Calculated properties

transition-state theory on ωB97M-V//r2SCAN+rVV10 run on amorphous SiO2 with 4.1 OH per nm², (cyclopentadienyl)tris(dimethylamido)zirconium adsorbed, 1.45 nm² cell, gas at 10 Pa (remark: not checked against measurements; one patch of a glass that a learned potential made; the slab has a lower form) finished: log₁₀ of the equilibrium fractional surface coverage of the undissociated molecule at 250 °C, reactions excluded = -5.4
transition-state theory on rev-vdW-DF2//r2SCAN+rVV10 run on bare W(110) surface, trimethylaluminium adsorbed on a full inhibitor layer of bis(dimethylamino)dimethylsilane (bound by SiMe2(NMe2)2 → SiC4H12N* + C2H6N*; 1.3 per nm²), less one molecule per cell,, 10 Pa gas pressure, 1.48 nm² cell (remark: not checked against measurements; with estimated vibrations) finished: log₁₀ of the equilibrium fractional surface coverage of the undissociated molecule at 250 °C, reactions excluded = 0.0
transition-state theory on rev-vdW-DF2//r2SCAN+rVV10 run on β-Si3N4(0001) with 6.0 OH and 6.0 NH per nm², ethanol adsorbed, 1.50 nm² cell, gas at 10 Pa (remark: not checked against measurements; the slab has a lower form) finished: log₁₀ of the equilibrium fractional surface coverage of the undissociated molecule at 250 °C, reactions excluded = -6.2